Formula  Space group  Case  Functional  Calculated energy band gap [eV]
PbBrI  R3m  -  HSE06@PBE  3.11
Cs₄SnPb₃I₁₂  Im-3m  -  optB88-vdW  1.25
V₂FeCoPd₆Ni₆  I-42m  -  PW91  0.00
ordered W₀.₂₅Mo₀.₇₅  Cmmm  -  DFT (r2SCAN)  0.00
PbMg2I6  Cm  -  HSE06@PBE  3.05
ordered AlP₀.₅As₀.₅  R3m  (11-20) slab, film 7.9 angstroms in thickness  DFT (LDA)  1.21
CdHgZnTe₃  Imm2  (010) slab, film 9.2 angstroms in thickness  DFT (PBE)  1.07
HfTiSi2  Pmn21  (100) surface, 5.5 Å film  PW91  0.00